[GLLB-SC] monoclinic thallium selenide (Tl2Se5) (space group No. 12): hole mass (harmonic mean over directions) = 0.453 m_e
[DFT (PBEsol)] triclinic AlAgSiTeSe3 (space group No. 1) (remark: doubtful): hole mass (harmonic mean over directions) = 1.280 m_e
[HLE16] B5P2AsBi2 (space group P1): hole mass (harmonic mean over directions) = 0.340 m_e
[r2SCAN meta-GGA] tetragonal ordered Sr0.5Ca0.5Al2Po4 (space group No. 89): hole mass (harmonic mean over directions) = 0.215 m_e, energy of mixing from SrAl2Po4 and CaAl2Po4 in the I422 structure = 0.249 meV/atom
[rev-vdW-DF2] monoclinic ordered AlSiTe0.5Se0.5 (space group No. 10): hole mass (harmonic mean over directions) = 0.328 m_e, shear modulus (Hill average) = 20.16 GPa, Young's modulus (Hill average) = 50.56 GPa, highest zone-centre vibration of the computed cell = 478.8 cm⁻¹, energy of mixing from AlSiTe and AlSiSe in the R-3m structure = 1.699 meV/atom, Poisson's ratio (Hill average) = 0.254
[TASK] orthorhombic silver copper gallium selenide (AgCuGa2Se4) (space group No. 38): hole mass (harmonic mean over directions) = 0.325 m_e
[mTASK] orthorhombic ordered Cd0.25Mg0.625Zn0.125Te (space group No. 38): hole mass (harmonic mean over directions) = 0.448 m_e
[r2SCAN+SOC] AcCN2F (space group P21/m): hole mass (harmonic mean over directions) = 0.948 m_e
[DFT (PBEsol)] tetragonal Cs3H2F (space group No. 139): hole mass (harmonic mean over directions) = 0.803 m_e, shear modulus (Hill average) = 8.61 GPa, Young's modulus (Hill average) = 21.43 GPa, elastic constant C11 = 24.58 GPa, elastic constant C12 = 12.29 GPa
[DFT (PBEsol)] monoclinic cesium iridium fluoride (Cs3IrF6) (space group No. 12) (remark: doubtful): hole mass (harmonic mean over directions) = 8.469 m_e
[r2SCAN meta-GGA] tetragonal ZnBeGe2As4 (space group No. 82): hole mass (harmonic mean over directions) = 0.158 m_e, shear modulus (Hill average) = 50.81 GPa, Young's modulus (Hill average) = 124.2 GPa, elastic constant C11 = 122.2 GPa, elastic constant C12 = 50.62 GPa, elastic constant C13 = 50.27 GPa
[r2SCAN+D3(BJ)-ATM] W3Mo2S5Se5 (space group Cm): hole mass (harmonic mean over directions) = 0.807 m_e